Within HSE06 on r2SCAN+rVV10 geometries, the 90° H-T (head-to-tail) DW with wall plane (101) in Hf$_{0.5}$Zr$_{0.5}$O$_{2}$ (Pca2_1, No. 29) (a twin that exchanges a and c, by the operation (c,b,a), cations ordered in planes that alternate along b) (remark: not checked against measurements) is found to have a wall energy of 382 mJ/m² and a barrier for the whole wall to move one step (with oxygen staying in its cation tetrahedron) of 131.5 mJ/m².